First-principles data

We ran PBEsol on rock-salt ZrN (space group Fm-3m) and found that its density of states within about 0.2 eV of the Fermi level is 0.327 states/eV per atom and its mean Fermi velocity is 10.31 10⁵ m/s.